Simulation summary

## gas-phase ligand exchange between TaF5 and GeH4 to form TaHF4 and GeH3F
ωB97X-D3(BJ) results
ΔrS(298 K, 1 bar): 24.8 J/(mol K)
zero-point energy difference (products minus reactants): 2.5 kJ/mol

## reaction ReCl5(g) + SiHCl3(g) → Re(SiCl3)Cl4(g) + HCl(g)
ωB97X-D3(BJ) results
remark: an atom bridges the metal and another atom in the product
ΔrS(298 K, 1 bar): -14.1 J/(mol K)
zero-point energy difference (products minus reactants): -6.2 kJ/mol